InGaZnO$_4$ (amorphous), O atom (bonded to 1 In, 1 Ga and 2 Zn; 2.64 Å from the defect) at an O vacancy (charge +2; the missing O was bonded to 1 In and 2 Ga; nearest metals In at 2.1 Å, Ga at 2.6 Å, Ga at 2.7 Å, Ga at 2.8 Å and Zn at 3.0 Å)
functional: DFT (r2SCAN)
remark: not checked against measurements; a learned potential made the glass; includes a lasting rearrangement of the glass; without the cell's charged background, about 0.2 eV higher per unit of positive charge; with the core hole its sign may differ
initial-state O 1s core-level shift (CLS) from the mean O binding energy in the defect-free film: 0.78 eV
initial-state O 1s core-level binding energy shift relative to the same atom in the defect-free structure: 0.24 eV

hydroxylated (101) face of α-cristobalite (SiO$_2$) bearing 4.9 Q³ silanols per nm², etch step (*O)2Si(OH)2 + H2O(g) + NH3(g) → (*O)Si(OH)3 + *OH + NH3(g) (H2O breaking the Si-O back bond, with NH3 as the proton's relay; once the site has reacted with 1 H2O), 1.63 nm² surface cell
functional: rev-vdW-DF2//r²SCAN+rVV10
remark: r2SCAN+rVV10 missed its lab check on barriers; a higher saddle may lie on the way; the saddle covers only a later part of the step
barrier height ΔE‡ above the adsorbed pre-reaction complex: 0.88 eV
E(TS) − E(separated reactants): -0.43 eV